Calculated properties

Crystal; Space group; Case; Functional; Remark; Result
Sb4Te2S; R-3m; neutral S vacancy, 28-atom cell; HSE06+D3(BJ); -; theoretical ε(lowest unoccupied) − ε(highest occupied) 0.000 eV
tetragonal WO3; P4/nmm, #129; point defect Hf_W, 12.5% Hf-doped; HSE06 hybrid DFT; -; theoretical ε(lowest unoccupied) − ε(highest occupied) 0.000 eV
Sn3Ba2S8; C2/m, #12; point defect Se_S (site 2 of 3), 1/16 substitution; CAM-B3LYP; -; "theoretical largest spacing between adjacent energy levels near the Fermi level 4.354 eV; theoretical ε(lowest unoccupied) − ε(highest occupied) 4.354 eV"
Cu5Ag4; C2/m, #12; -; PET-OMat-S (machine-learned potential); -; bulk modulus K 110 GPa
PdNi7Ge2Si6; Pm; neutral Ni vacancy (next to 4 Ni and 6 Si), 32-atom cell, from the pure elements; DFT (PBEsol); -; E_f 2.32 eV
Cd3S2Te; P3m1; (11-20) surface, 8.5 Å film; HISS+SOC; -; theoretical direct gap Eg,dir 2.398 eV
L12 Rh3Ta; -; point defect Al_Rh, 3.7% Al-doped; HSE06 hybrid DFT; -; D(E) averaged from about 0.4 eV below to about 0.4 eV above EF 0.351 states/eV per atom
ordered Ga0.25Al0.75P0.75Sb0.25; P3m1, #156; point defect Zn_Ga, 1/4 substitution; r²SCAN+rVV10; doubtful: the moment doesn't fit the electron count, so bands are partly filled on this k-mesh; "total spin magnetic moment of the cell 0.556 Bohr magnetons; highest spin moment of any atom 0.072 Bohr magnetons"